DFT results

1. Mg2GeO4 (magnesium orthogermanate) (Imma, no. 74): a calculation of effective masses (r2SCAN on HSE06's structure, without spin-orbit coupling) lowest hole effective mass in any crystal direction 1.97 mₑ, maximum eigenvalue of the hole effective-mass tensor 11.55 mₑ, splitting between the top two valence bands at the VBM 0.22 eV, smallest vertical gap to the next band up among states near the conduction band edge 1.61 eV, minimum energy spacing between the highest and second-highest valence bands near the band edge 0.06 eV
2. Al2YSi2 (P-3m1, no. 164): DFT (PBEsol) electrical resistivity of a square nanowire 8 nm wide at room temperature 19.6 μΩ cm